compound & space group & system & theory & remark & result \\
\hline
TiSr6O8 & Fm-3m & substitutional F impurity at the O site, on the 24e position, fractional coordinates 0.2, 0, 0 & r2SCAN with HSE06 band edges & further charges may be stable; Its formation energy is below zero at every Fermi level, so either the crystal takes up this defect in bulk, or a competing phase that would limit it isn't listed & zero-phonon line energy E_ZPL for capture of a hole by the defect with charge 0 3.70 eV; lattice relaxation energy for hole capture by the 0 charge state 1.13 eV; mean phonon energy ħω for hole capture at q = 0 55 meV; lower bound on the Huang–Rhys factor S for hole capture in charge state 0 20.5; classical hole capture barrier (q = 0) 1.47 eV; PL peak position for radiative hole capture by the 0 charge state 2.58 eV \\
YAM (Al2Y4O9) & - & Y antisite on the Al site, on the 4e position, fractional coordinates 0.35, 0.68, 0.89 & r2SCAN with HSE06 band edges & - & zero-phonon line for electron capture in charge state +1 4.75 eV; lattice relaxation energy for electron capture by the +1 charge state 1.61 eV; ⟨ħω⟩ (e⁻ capture, initial q = +1) 57 meV; Huang–Rhys factor (lower bound) for electron capture in the +1 charge state 28.4; configuration-coordinate crossing-point barrier for electron capture by the +1 charge state 1.52 eV; peak photon energy emitted if electron capture by the +1 charge state is radiative 3.13 eV \\
h-BN & P63/mmc & substitutional C impurity at the N site next to a substitutional C impurity at the N site & HSE & - & binding energy (energy released on pairing) for (C_N–C_N)^+ formed from C_N^0 + C_N^+ 0.11 eV; binding energy (energy released on pairing) for (C_N–C_N)^0 formed from C_N^0 + C_N^0 -0.15 eV; binding energy (energy released on pairing) for (C_N–C_N)^- formed from C_N^- + C_N^0 0.16 eV; binding energy (energy released on pairing) for (C_N–C_N)^2- formed from C_N^- + C_N^- -1.23 eV \\
rutile MnF2 & P42/mnm & (101) surface, ending in F over Mn & r2SCAN+U & - & energy of occupied surface states above the valence band maximum 0.11 eV; mean tensile surface stress (τ_11 + τ_22)/2 0.6 N/m \\